DFT results

crystal  symmetry  case  theory  density of electronic states g(E) within roughly 0.2 eV on either side of the Fermi level [states/eV per atom]
CoRuSc4  I422  at 4 GPa  rev-vdW-DF2  1.038